Fd-3m La2Zr2O7(110) on P-4m2 HgCdTe2(112) [zincblende (110)] by r2SCAN+rVV10 -> work of separation 0.384 J/m², shortest nearest-neighbor distance across the interface 2.14 Å, interfacial dipole -0.479 eV
Ga₂AsP(100) (P4̄m2) [zincblende (110)] covered by PrNbO₄(010) (C2/c), coincidence cell 3 by r2SCAN+rVV10 -> work of separation 0.857 J/m², shortest nearest-neighbor distance across the interface 1.95 Å, interfacial dipole -1.27 eV